Relaxed structures from a DFT study of the etch step *TiF2 + *O + HF(g) + H2O(g) → *TiF2-F + *O-H + H2O(g) (HF splitting its H-F bond over TiF2 and O, with H2O as the proton's relay) on fluorinated rutile TiO2(110), with 5.2 terminal F and 5.2 bridging F per nm²

They can include metastable forms and reference structures, such as a clean host or a free molecule. Learned potentials proposed many of the starting structures, and made any amorphous part.

A slab (F13H15O73Ti36), relaxed in r2SCAN+rVV10 with the first 54 atoms held:
137
Lattice="10.9719 0 0 3.3121 10.4601 0 0 0 27.5" pbc="T T F"
H 0.694 0.504 6
H 3.074 2.247 6
H 5.455 3.991 6
H 7.835 5.734 6
H 10.216 7.477 6
H 12.597 9.221 6
H 6.2 1.511 6.433
O 2.484 1.582 6.391
O 4.865 3.325 6.391
H 8.581 3.255 6.433
H 10.962 4.998 6.433
O 7.245 5.068 6.391
H 2.371 6.741 6.433
O 9.626 6.812 6.391
H 4.751 8.485 6.433
O 12.007 8.555 6.391
H 7.132 10.228 6.433
O 3.415 10.299 6.391
O 6.676 0.872 7.001
O 9.057 2.615 7.001
O 11.438 4.358 7.001
O 2.846 6.102 7.001
O 5.227 7.845 7.001
O 7.608 9.588 7.001
Ti 0 0 8.27
Ti 5.486 0 8.27
O 9.032 0.152 8.27
O 4.321 1.591 8.27
Ti 2.381 1.743 8.27
Ti 7.867 1.743 8.27
O 11.413 1.895 8.27
O 6.701 3.335 8.27
Ti 4.761 3.487 8.27
Ti 10.247 3.487 8.27
O 2.821 3.639 8.27
O 9.082 5.078 8.27
Ti 1.656 5.23 8.27
Ti 7.142 5.23 8.27
O 5.202 5.382 8.27
O 11.463 6.821 8.27
Ti 4.037 6.973 8.27
Ti 9.523 6.973 8.27
O 7.583 7.125 8.27
O 2.871 8.565 8.27
Ti 6.417 8.717 8.27
Ti 11.903 8.717 8.27
O 9.963 8.869 8.27
O 5.252 10.308 8.27
O 6.676 0.872 9.538
O 9.057 2.615 9.538
O 11.438 4.358 9.538
O 2.846 6.102 9.538
O 5.227 7.845 9.538
O 7.608 9.588 9.538
O 2.403 1.738 10.281
O 4.781 3.479 10.281
O 7.165 5.223 10.281
O 9.546 6.966 10.281
O 11.928 8.714 10.278
O 3.335 10.454 10.28
O 8.619 0.724 11.54
Ti 6.66 0.866 11.494
O 4.756 0.999 11.536
O 11.001 2.468 11.528
Ti 9.067 2.584 11.506
O 7.142 2.744 11.543
O 2.407 4.211 11.539
Ti 11.423 4.348 11.507
O 9.519 4.486 11.537
O 4.79 5.955 11.53
Ti 2.851 6.073 11.494
O 11.902 6.229 11.543
O 7.169 7.697 11.532
Ti 5.213 7.836 11.5
O 3.311 7.976 11.536
O 9.55 9.441 11.53
Ti 7.615 9.554 11.5
O 5.691 9.718 11.54
Ti 1.163 0.827 11.565
Ti 3.549 2.58 11.562
Ti 5.93 4.32 11.583
Ti 8.3 6.057 11.575
Ti 10.673 7.795 11.585
Ti 13.051 9.54 11.562
O 2.395 1.734 12.823
O 4.782 3.472 12.818
O 7.159 5.22 12.823
O 9.537 6.961 12.825
O 11.922 8.702 12.818
O 3.333 10.455 12.824
O 6.673 0.857 13.51
O 9.086 2.624 13.527
O 11.429 4.341 13.527
O 2.871 6.106 13.51
O 5.241 7.836 13.521
O 7.622 9.578 13.521
O 9.025 0.16 14.741
Ti 7.93 1.663 14.672
O 2.827 3.657 14.742
Ti 1.72 5.152 14.671
Ti 4.105 6.889 14.724
Ti 6.488 8.628 14.705
Ti 8.865 10.375 14.724
O 4.351 1.554 14.808
O 11.405 1.918 14.781
O 6.737 3.298 14.807
Ti 10.307 3.413 14.783
O 9.117 5.04 14.842
O 5.196 5.397 14.765
O 11.495 6.783 14.807
O 7.581 7.14 14.768
O 2.908 8.532 14.807
O 9.962 8.887 14.766
O 5.282 10.277 14.806
Ti 2.437 1.677 14.866
Ti 4.811 3.418 14.903
Ti 7.197 5.157 14.928
Ti 9.58 6.903 14.931
Ti 11.96 8.652 14.9
Ti 3.365 10.39 14.866
F 6.702 0.855 16.006
F 9.061 2.533 16.012
F 11.524 4.336 16.012
F 2.864 6.081 16.006
F 5.248 7.831 16.02
F 7.623 9.571 16.02
F 10.928 0.051 16.643
F 2.357 1.81 16.643
F 4.734 3.524 16.652
F 7.071 5.298 16.662
F 9.49 7.07 16.664
F 11.889 8.765 16.65
F 9.607 4.374 17.874
H 10.766 1.503 18.079
H 1.023 2.4 18.083
H 10.152 3.631 18.131
O 11.081 2.36 18.39

A slab (F13H15O73Ti36), relaxed in r2SCAN+rVV10 with the first 54 atoms held:
137
Lattice="10.9719 0 0 3.3121 10.4601 0 0 0 27.5" pbc="T T F"
H 0.694 0.504 6
H 3.074 2.247 6
H 5.455 3.991 6
H 7.835 5.734 6
H 10.216 7.477 6
H 12.597 9.221 6
H 6.2 1.511 6.433
O 2.484 1.582 6.391
O 4.865 3.325 6.391
H 8.581 3.255 6.433
H 10.962 4.998 6.433
O 7.245 5.068 6.391
H 2.371 6.741 6.433
O 9.626 6.812 6.391
H 4.751 8.485 6.433
O 12.007 8.555 6.391
H 7.132 10.228 6.433
O 3.415 10.299 6.391
O 6.676 0.872 7.001
O 9.057 2.615 7.001
O 11.438 4.358 7.001
O 2.846 6.102 7.001
O 5.227 7.845 7.001
O 7.608 9.588 7.001
Ti 0 0 8.27
Ti 5.486 0 8.27
O 9.032 0.152 8.27
O 4.321 1.591 8.27
Ti 2.381 1.743 8.27
Ti 7.867 1.743 8.27
O 11.413 1.895 8.27
O 6.701 3.335 8.27
Ti 4.761 3.487 8.27
Ti 10.247 3.487 8.27
O 2.821 3.639 8.27
O 9.082 5.078 8.27
Ti 1.656 5.23 8.27
Ti 7.142 5.23 8.27
O 5.202 5.382 8.27
O 11.463 6.821 8.27
Ti 4.037 6.973 8.27
Ti 9.523 6.973 8.27
O 7.583 7.125 8.27
O 2.871 8.565 8.27
Ti 6.417 8.717 8.27
Ti 11.903 8.717 8.27
O 9.963 8.869 8.27
O 5.252 10.308 8.27
O 6.676 0.872 9.538
O 9.057 2.615 9.538
O 11.438 4.358 9.538
O 2.846 6.102 9.538
O 5.227 7.845 9.538
O 7.608 9.588 9.538
O 2.408 1.733 10.28
O 4.79 3.475 10.278
O 7.169 5.218 10.278
O 9.55 6.961 10.28
O 11.929 8.703 10.28
O 3.337 10.448 10.28
O 8.622 0.723 11.532
Ti 6.675 0.849 11.491
O 4.761 0.996 11.545
O 11.002 2.462 11.518
Ti 9.064 2.595 11.509
O 2.409 4.208 11.532
Ti 11.435 4.329 11.51
O 9.523 4.484 11.544
O 4.793 5.951 11.52
Ti 2.848 6.08 11.491
O 7.173 7.693 11.524
Ti 5.227 7.82 11.5
O 3.313 7.971 11.544
O 9.552 9.436 11.52
Ti 7.61 9.565 11.5
O 5.694 9.712 11.547
Ti 1.165 0.822 11.58
Ti 3.534 2.563 11.578
O 7.145 2.74 11.558
Ti 5.916 4.306 11.567
Ti 8.305 6.059 11.557
O 11.903 6.224 11.557
Ti 10.696 7.805 11.568
Ti 13.073 9.551 11.575
O 2.392 1.733 12.822
O 4.772 3.484 12.816
O 7.161 5.227 12.821
O 9.536 6.966 12.821
O 11.915 8.715 12.815
O 3.329 10.454 12.822
O 6.691 0.828 13.508
O 9.123 2.597 13.533
O 11.444 4.296 13.532
O 2.893 6.081 13.508
O 5.254 7.813 13.521
O 7.639 9.559 13.521
Ti 7.938 1.658 14.655
O 6.738 3.288 14.75
Ti 1.724 5.143 14.654
O 11.509 6.78 14.749
Ti 4.107 6.884 14.734
Ti 6.483 8.637 14.698
Ti 8.871 10.371 14.733
O 9.045 0.157 14.783
O 4.369 1.543 14.786
O 11.418 1.9 14.839
Ti 10.331 3.381 14.823
O 2.823 3.636 14.783
O 9.125 5.032 14.802
O 5.209 5.39 14.791
O 7.591 7.127 14.79
O 2.914 8.512 14.786
O 9.966 8.873 14.792
O 5.297 10.257 14.785
Ti 2.456 1.667 14.928
Ti 4.825 3.413 14.897
Ti 7.209 5.154 14.864
Ti 9.586 6.893 14.865
Ti 11.966 8.642 14.897
Ti 3.374 10.374 14.927
F 6.704 0.86 16.003
F 8.986 2.604 16.01
F 11.478 4.43 16.008
F 2.858 6.077 16.003
F 5.253 7.827 16.021
F 7.627 9.566 16.021
F 7.16 5.186 16.647
F 9.572 6.954 16.648
F 2.449 1.699 16.672
F 4.79 3.48 16.651
F 11.913 8.695 16.651
F 3.344 10.391 16.671
F 10.875 2.647 17.807
H 10.334 3.385 18.094
H 8.504 4.604 18.074
H 9.734 5.498 18.089
O 9.415 4.639 18.389
